{"compound": "trigonal Te", "space_group": "P3121", "system": "+2% biaxial strain in the (0001) plane", "method": "GGA-PBE", "theoretical smallest direct gap [eV]": 0.358, "observed": "unstrained Te (P3121): band gap 0.34 eV (bulk)"}